Simulation summary

With PBEsol ΔSCF on r²SCAN+rVV10 geometries, we obtain for a surface Cu atom (bonded to 9 Cu, and to Mo of the adsorbate; 0.2 Å below the adsorbate-free surface's top heavy atom) beside the adsorbed product of the step MoCl5 → MoCl4* + Cl* on bare Cu(111) (coverage 1.14 per nm²) (remark: its lab check passed, but had no case like this; the product may have lower forms) a core-level Cu 2p3/2 binding energy (from the Fermi level, calibrated to one measured line) of 932.94 eV and a core-level Cu 2p3/2 binding-energy shift (relative to the substrate's own line) of 0.13 eV.